Computed values

r2SCAN+D3(BJ) gives a neutral Se vacancy (site 3 of 7) in Hf2Ta2Se7Te (space group Pm) (24-atom cell, from the pure elements) a defect formation energy of 2.38 eV. PET-OMat-S+D3(BJ) (machine-learned potential) gives V_Se[0] (site 1 of 4) in Hf3ZrS2Se6 (space group Cm) (36-atom cell, from the pure elements) a defect formation energy of 2.89 eV.